DFT results

Crystal	Symmetry	Case	Method	Remark	Result
erbium osmium silicide ErOs2Si2	No. 139	(100) slab, 4.1 Å film	PBEsol	-	spin polarization ratio near the Fermi energy -51.44 %; largest local magnetic moment (spin contribution) 2.522 μ_B
Hf2Se3Te	P2/m	neutral Se vacancy (site 3 of 3), 24-atom cell	r2SCAN+D3(BJ)	doubtful: the moment doesn't fit the electron count, so bands are partly filled on this k-mesh	total magnetization of the cell 1.704 μ_B; largest local magnetic moment (spin contribution) 0.209 μ_B
barium strontium magnesium silicide Ba4SrMg3Si4	No. 6	-	GW (G0W0@r2SCAN)	-	calculated band-gap energy 0.39 eV
barium scandium iron oxide Ba3ScFe2O9	No. 164	-	HSE12s	-	largest local magnetic moment (spin contribution) 3.747 μ_B
molybdenum manganese silicide MoMn2Si	No. 12	-	r²SCAN	-	atomic volume 11.9 Å³/atom
RhTeBr	P3m1	sheet, 1 layer	MGGAC	doubtful	E_vac − E_CBM 4.16 eV
Li2InAlSe4	I-42m	Pb substituting for In, 1 in 4	PET-OMat-S+D3(BJ) (machine-learned potential)	-	substitution energy 1.14 eV
hafnium tin platinum selenide HfSnPt2Se8	No. 12	Hf(Pt)× defect, 24-atom cell, from the pure elements	r2SCAN+rVV10	-	defect formation energy -2.28 eV
palladium nickel selenide Pd3NiSe4	No. 84	Ni(i)× defect, 32-atom cell	PBEsol+DMFT	-	long-time d-shell moment in the paramagnet (maximum over sites) 0.579 μ_B; maximum equal-time d-shell moment 1.034 μ_B
ordered PbS0.25Se0.75	No. 123	As(Se) defect (site 2 of 2), 1 in 12	PBEsol	-	calculated electronic gap between occupied and empty levels 0.000 eV
gallium antimonide	-	Ta(Ga) defect, 12.5% Ta	MS0	-	total magnetization of the cell 1.906 μ_B; largest local magnetic moment (spin contribution) 1.079 μ_B
davemaoite (calcium metasilicate)	No. 221	Gd(Ca) defect, 1 in 8	PBEsol	-	substitution energy 1.48 eV
intermetallic CaZn	No. 166	(11-20) slab, 4.3 Å film	HSEsol	-	density of states within about 0.2 eV of the Fermi energy 0.716 states/eV per atom
intermetallic CaLaZn	No. 107	(110) slab, 10.2 Å film	r²SCAN	-	average nearest-neighbor distance ⟨dNN⟩ 3.090 angstrom; vertical distance between the film's topmost and bottommost nuclei 7.789 angstrom; smallest interatomic separation 3.042 angstrom
Na2FrAsS4	No. 121	(100) slab, 10.8 Å film	SCAN+rVV10	-	E_vac − E_CBM 3.29 eV
gallium tin iodide Ga2SnI6	No. 146	ultrathin sheet, 4 layers	HISS	-	calculated band-gap energy 3.01 eV